Simulation summary

Substitutional C on the P site at the P-core 30° Shockley partial in GaP (space group F-43m) (Burgers vector 1/6⟨112⟩, line along ⟨110⟩, glide plane (111), core structure: glide set, with its core atoms paired along the line, one defect per 15.4 Å of line) was studied in DFT (r2SCAN) (remark: this method missed its lab check in Si; includes the potential of a charged line, which depends on the cell), where its binding energy to the dislocation (positive = attractive) at a Fermi level 0.29 eV above the VBM equals 0.50 eV and its binding energy to the dislocation (positive = attractive) at a Fermi level 1 eV above the VBM equals 0.51 eV.
Within ωB97M-V/C-PCM//B3LYP-D4, hydrated HF2⁻ cleaving the Si-Si bond of Si(OH)3-SiH2CH3, a cluster model of C-doped Si (3 further explicit waters, etchant at 1 mol/L, associative path) (remark: this method missed its lab check) is found to have a ΔG of the reactant complex vs. separated reactants (25 °C) of 8.5 kJ/mol, a ΔG at 25 °C from the separated reactants to the first transition state (Si–F bond formation with hydrogen transfer) of 59.8 kJ/mol, a Gibbs free energy change for forming the intermediate adduct from the separated reactants at 25 °C of 29.5 kJ/mol, a relative Gibbs free energy of transition state 2 at 25 °C (Si–Si bond cleavage and H transfer, separated reactants taken as zero) of 83.9 kJ/mol and a Gibbs free energy of the product complex relative to the separated reactants at 25 °C of -107.8 kJ/mol.
the reaction HCOOH* → HCOO* + H* on Ir(211) precovered with 1.6 hfac per nm² (1.82 nm² cell, hfac: hexafluoroacetylacetonate) was studied in RPBE//rev-vdW-DF2 (remark: any barrier to entering the layer is left out), where its E_TS relative to the gas-phase reactant equals -0.32 eV.
The Vac_Mg–Ti_Mg complex in MgO (charge +1, spin 1/2, about Cs symmetry, nucleus: O with 6 Mg at 2.08 to 2.15 Å, 2.96 Å from the atom with the most spin) was studied in DD-PBE0 on HSE06 geometries (remark: HSE06, which gave the structure, may spread the hole too far), where its ¹⁷O isotropic hyperfine coupling constant equals -1.57 MHz, its axial component of the ¹⁷O hyperfine tensor, (A∥ − A_iso)/2 equals -3.19 MHz, its ¹⁷O quadrupole coupling constant equals -0.57 MHz and its atomic spin population (Voronoi partitioning) equals 0.016 electrons.
Ta at the Σ17 (410)[001] symmetric tilt CSL boundary in fcc Cu (1.26 solute atoms per nm²) was studied in DFT (r2SCAN) (remark: this method missed its lab check), where its solute segregation energy from its most stable site in bulk Cu to the most favourable segregation site (negative for exothermic segregation) equals -1.09 eV.
the reaction CH3C* → CH3* + C* on Al/Cu-terminated η2-CuAl(001) (axes b < c < a) was studied in rev-vdW-DF2 (remark: this method missed its lab check), where its activation barrier relative to the adsorbed reactant equals 1.82 eV.
Within HSE06 on r²SCAN geometries, a Ga atom (bonded to 4 O; 3.43 Å from the defect) at two interstitial H from a split H2 (charge 0; as one H on metal and a hydroxyl; the metals nearest to either H are Zn at 1.7 Å, Zn at 1.8 Å, Ga at 2.3 Å, Zn at 2.5 Å and In at 2.7 Å) in amorphous In-Ga-Zn-O (In:Ga:Zn = 1:3:6) (remark: such values missed their lab check; a learned potential made the glass; the sign means little, as η is near 1) is found to have a NQCC C_Q for Ga-71 of -13.0 MHz.
The band of the bend of OH bonded to Si (mixed with the Si-O stretch of OH bonded to Si; motion of the slab's own bonds; one mode per cell) at the reacting site before the step O-H* + BCl3 → O-BCl2* + HCl on (101)-oriented alpha-cristobalite SiO2 with 4.9 Q3 Si-OH surface sites per nm² (1.6 nm² cell) was studied in r²SCAN+rVV10 (remark: not checked against measurements), where its I_IR per cell (E ⊥ surface) equals 2.2 km/mol.
Within rev-vdW-DF2, CH2CHCH2/Ni2Al3(10-11) adlayer system with Al termination (1.21 nm² cell) is found to have a φ (coverage 6.6 nm⁻²) of 4.54 eV, a mean atoms-in-molecules (Bader) net charge per adsorbate at 6.6 per square nanometre of -1.04 e, a φ (coverage 7.4 nm⁻²) of 4.63 eV and a mean atoms-in-molecules (Bader) net charge per adsorbate at 7.4 per square nanometre of -0.84 e.
Within optB88-vdW//rev-vdW-DF2, the reaction EtCpH* → (EtCp)* + H* on Ni/Si-terminated NiSi(111) precovered with 1.9 (EtCp) per nm² (1.54 nm² cell, EtCpH: 1-ethylcyclopentadiene) (remark: the same calculation in rev-vdW-DF2 missed its lab check on clean surfaces' barriers) is found to have an activation barrier relative to the adsorbed reactant of 0.57 eV and an E_a of the reverse step, with the products adsorbed apart as the reference of 1.23 eV.
An O atom (bonded to 2 Ga and 1 Zn at 1.83 to 1.94 Å) (the lower in coupling of 2 such) in amorphous Ga-Zn oxide (Ga:Zn = 2:1) (defect-free, quenched sample 3) was studied in LAK on r²SCAN geometries (remark: such values missed their lab check; a learned potential made the glass), where its nuclear quadrupole coupling constant C_Q of ¹⁷O equals 4.99 MHz.
Within hybrid DFT (HSE06), the Ge_Zr–C_O complex in monoclinic ZrO2 (space group P2_1/c) (in its lowest form at each charge) (remark: not checked against measurements) is found to have a charge-state +2 relaxation volume, Fermi level pinned to the valence band edge of 6.7 Å3, a defect relaxation volume in charge state +2 at E_F = E_CBM of 5.6 Å3, a formation energy shift per percent of tensile biaxial (001) strain, q = +2, at E_F = E_V of 49 meV/% and a ∂E_form/∂ε for [100] uniaxial loading with free lateral relaxation, tensile strain positive, charge +2, Fermi energy at the VBM of 85 meV/%.
A surface O atom (bonded to 2 H and Zn; donating 2 H bonds to O; 0.6 Å above the adsorbate-free surface's top heavy atom) beside reacted Si2Cl6 (split into Cl5Si2 (on O) and Cl (on Zn)) on hydroxylated wurtzite ZnO(0001), with 5.6 bridging OH per nm² (coverage 0.92 per nm²) was studied in HSE06 ΔSCF on r²SCAN+rVV10 geometries (remark: its lab check passed, but had no case like this; the slab has an unscreened polarization field; the slab's own field lowers the top's lines by roughly 0.2 eV against the substrate's; other products may be lower), where its O 1s binding energy (referenced to the vacuum level of the adsorbate-free surface, calibrated to one measured line) equals 535.96 eV and its E_B(O 1s) − E_B(substrate O 1s) equals 2.84 eV.
A Ga atom (bonded to 1 O at 1.89 Å and 3 N at 1.95 to 1.96 Å; 2.3 Å from the defect's centre; 0.7 Å into the GaN from the interface at the Ga face (0001) of GaN) at interstitial H (charge +1; 2.2 Å into the GaN from the interface at the Ga face (0001) of GaN) in a stack of Al2O3/GaN(0001) was studied in HSE06 ΔSCF (remark: atoms' shifts narrowly missed their lab check; one small model of the interface; the glass has partly ordered), where its Ga 2p binding energy shift with respect to the same atom without the defect equals 0.40 eV.
Within DFT (r2SCAN), the Vac_C–Al_C complex in C (space group Fd-3m) (net spin 1 μB at charge -2 and 0 μB at charge -3) (remark: an unsure charge correction; such energies were too low in their lab check) is found to have a vertical transition energy for radiative electron capture, initial charge state -2 of 1.03 eV and a vertical photoionisation energy for hole release from charge state -2 of 3.32 eV.
the gas-phase dissociation CoCl2(SMe2) → CoCl(SMe2) + Cl was studied in CCSD(T)//ωB97X-D3(BJ) (remark: not checked against measurements), where its D_0 equals 3.63 eV.